First-principles data

[DFT (PBEsol)] Mg₂SiO₄ (magnesium orthosilicate) (P-3m1), point defect N(O) (site 1 of 2), 1 in 24: computed width of the largest electronic gap close to E_F = 3.947 eV, computed energy of the lowest unoccupied state relative to the highest occupied state = 0.000 eV; vs expt.: undoped Mg2SiO4 (forsterite, Pnma): band gap 8.8 eV
[r2SCAN meta-GGA] (0 1 0)-oriented Zn₃S₂Se surface (Imm2), 11.6 Å film: E_surf = 0.5 J/m2
[DFT-LDA] (1 1 0)-oriented TaNbC₂ surface (P4/mmm), 4.4 Å film (remark: doubtful): average DOS within approximately ±0.2 eV of the Fermi level = 0.405 states/eV per atom
[DFT (PBE)] (0 1 0)-oriented NbMo surface (Cmmm), 4.6 Å film: E_surf = 2.4 J/m2
[r2SCAN+rVV10] Al₁₀Sb₅PAs₄ (P1), neutral point defect P(As) (site 4 of 4), 40-atom cell, from the pure elements (remark: doubtful: it includes the strain energy of another functional's geometry): ΔE_f = -0.1 eV
[DFT (PBEsol)] PbCd4S5 (C2/m): computed direct band gap = 1.450 eV
[DFT (PBEsol)] (0 1 0)-oriented Nb₂AsP surface (Imm2), 5.1 Å film: average DOS within approximately ±0.2 eV of the Fermi level = 0.915 states/eV per atom
[DFT-LDA] Ta₃Nb₃W₂ (Pmmm): computed bandgap = 0.0 eV
[DFT (PBEsol)] AuCo₂Sn (P-6m2): average DOS within approximately ±0.4 eV of the Fermi level = 1.124 states/eV per atom, spin polarization around the Fermi energy = -57.86 %, max. atomic spin moment m_s = 1.214 μ_B
[PET-OMat-S (machine-learned potential)] ZrTi₄N₅ (I4/m): C44 = 124.1 GPa
[DFT-LDA] (0 1 0)-oriented Ge₂STe surface (Cm), 8.1 Å film: ionization energy = 5.2 eV
[DFT (PBE)] PdTa2S3Se3, sheet: cell parameter a = 3.339 Å, lattice parameter b = 18.77 Å, vertical height h between the lowest and highest atoms = 3.529 Å
[r2SCAN meta-GGA] WSiC₂ (P3m1): heat of formation = 0.1 eV per atom
[SCAN] TiSi2, (001) film, about 9 Å thick, with Ta for the outermost Ti: WF = 4.2 eV
[r2SCAN meta-GGA] Bi7AsSe4 (P3m1), neutral Se vacancy (site 1 of 4), 36-atom cell, from the pure elements (remark: doubtful: it includes the strain energy of another functional's geometry): ΔE_f = 0.3 eV
[DFT (PBEsol)] MgZn₃O₄ (P3m1), neutral point defect V(O) (site 2 of 4), 32-atom cell, from the pure elements: ΔE_f = 4.4 eV